Q: What does r²SCAN give for monoclinic TlCr₃Se₅ in C2/m?
A: The effective valence band density of states (300 K) is 6.5e+19 cm⁻³, the spacing between the uppermost valence band and the next one of like spin is 0.11 eV and the energy distance to the opposite-spin VBM is 0.22 eV.

Q: What does r²SCAN+U give for rhombohedral Y₃VO₆ in R3̄?
A: The effective valence band density of states (300 K) is 1.2e+21 cm⁻³, the spacing between the uppermost valence band and the next one of like spin is 0.00 eV and the energy distance to the opposite-spin VBM is 2.19 eV.

Q: What does r²SCAN give for orthorhombic KNa₂Pu₂O₇ in Cmcm?
A: The effective valence band density of states (300 K) is 2.6e+20 cm⁻³, the spacing between the uppermost valence band and the next one of like spin is 0.00 eV and the energy distance to the opposite-spin VBM is 1.15 eV.

Task: estimate the r²SCAN+rVV10 result for triclinic C₁₀H₂₂I₂N₁₀NiS₂ in P1̄.
Answer: effective valence band density of states (300 K) 6.2e+20 cm⁻³, spacing between the uppermost valence band and the next one of like spin 0.18 eV and energy distance to the opposite-spin VBM 0.25 eV

Task: estimate the r²SCAN result for Li3CrNp2Se6 in C2/m.
Answer: effective valence band density of states (300 K) 2.7e+19 cm⁻³, spacing between the uppermost valence band and the next one of like spin 0.27 eV and energy distance to the opposite-spin VBM 1.45 eV

Q: What does r²SCAN+rVV10 give for monoclinic Ag(BF₄)₂ in C2/m?
A: The effective valence band density of states (300 K) is 1.7e+20 cm⁻³, the spacing between the uppermost valence band and the next one of like spin is 0.35 eV and the energy distance to the opposite-spin VBM is 0.21 eV.

Task: estimate the r²SCAN+U+rVV10 result for monoclinic CoF₃ (cobaltic fluoride) in C2/m.
Answer: effective valence band density of states (300 K) 2.4e+21 cm⁻³ and spacing between the uppermost valence band and the next one of like spin 0.00 eV

Q: What does r²SCAN+U give for SrMnCr2O8 in P-3m1?
A: The effective valence band density of states (300 K) is 9.4e+20 cm⁻³, the spacing between the uppermost valence band and the next one of like spin is 0.00 eV and the energy distance to the opposite-spin VBM is 1.08 eV.